cubic ordered Al₀.₇₅In₀.₂₅As [P4̄3m], ε_[110] = -0.5%, uniaxial / MACE-MPA-0+D3(BJ) (machine-learned potential) / atomic volume 24 A^3/atom
Li6NiV2F18 [C2/m] / PBE+U / magnetic moment 0.1 Bohr magnetons per atom
tetragonal ordered W₀.₅Mo₁.₅N [P4̄m2], 33% unlike-species pairs, P4̄m2 ordering / r²SCAN / theoretical density 11.51 g/cc / mean distance to the closest neighbouring atom 2.097 Å / a-axis lattice constant 4.276 Å / c 7.888 Å
orthorhombic Zr₅W₃Si₆Ge₂ [Pmm2] / PBEsol / theoretical density 8.176 g/cc / mean distance to the closest neighbouring atom 2.627 Å / a-axis lattice constant 3.449 Å / b 7.853 Å / c 9.908 Å / mean bond length between the Zr site and its 12 nearest neighbours 2.955 Å
orthorhombic BC₂N [P222₁], -1.6% equibiaxial strain in (010) / PBEsol / longest N–neighbour distance in the first coordination sphere 1.570 Å / out-of-plane strain normal to (010) 0.519 %
GaBP2 [P-4m2] / RPBE+D3 / lowest ω_opt(Γ) (< 0 if imaginary) 166.9 cm^-1
In2O3 [Pbcn], +2.25% shear strain between [010] and [100] / HSE06@PBE / theoretical Eg^dir 2.154 eV; vs measured: unstrained In2O3 (Ia-3): band gap 2.7 eV
monoclinic TaSbO₅ [Pm] / LDA / ΘD (elastic) 452.2 K
Eu6Pd7Al16 [Fm-3m] / PBE+U / a-axis lattice constant 13.05 Å
monoclinic AlScSi₂O₇ [C2] / SevenNet-l3i5 (machine-learned potential) / lowest ω_opt(Γ) (< 0 if imaginary) 105.6 cm^-1
HfZrO4 [Pc] / PBE0@PBE / theoretical Eg^dir 6.967 eV
monoclinic InSc₃Y₂P₆ [Cm] / PET-OMat-S (machine-learned potential) / bulk modulus 85 GPa